Task: estimate the rev-vdW-DF2 result for surface-bound AlF2I on aluminum-terminated Al3Ta(110).
Answer: minimum adsorbate–surface Al–Ta distance 2.71 Å, shortest Al(adsorbate)–Al(surface) bond length 2.81 Å, minimum adsorbate–surface F–Al distance 1.93 Å, intramolecular Al–F bond length of the adsorbed species 1.83 Å and intramolecular Al–I bond length of the adsorbed species 2.55 Å

Q: What does vdW-DF2 give for AlMe3 adsorbed on bare θ-TaN(0001), ending in Ta (coverage 1.12 per nm², intact) (remark: the surface is metastable, as it has a lower form; at best metastable, as a reacted form is lower in r2SCAN+rVV10)?
A: The shortest Al-Ta bond length between adsorbate and surface is 2.85 Å.